DFT results

compound  symmetry  system  functional  remark  result  measured
Zn2MnPN4  No. 42  Al_Zn center, 1 in 8  PBEsol+DMFT  -  largest lasting moment of a d shell in the paramagnet 4.348 μB; largest instantaneous moment of a d shell 4.422 μB  -
Sr2Pd4Zn5  Fmmm  Cd substituting for Zn (site 3 of 3), 1 in 15  BEEF-vdW  doubtful: it includes the strain energy of another functional's geometry  substitution energy 0.41 eV  -
ScZrSi  No. 129  V_Zr^{0} center, 24-atom cell  HSE03  -  density of states within about 0.4 eV of the Fermi level 0.653 states/eV per atom  -
B-Nb2O5  No. 15  Zr_Nb center, 1 in 8  mBEEF  -  calculated widest gap near the Fermi level 2.394 eV; calculated gap between filled and empty levels 0.850 eV  undoped Nb2O5 (amorphous): band gap 3.4 eV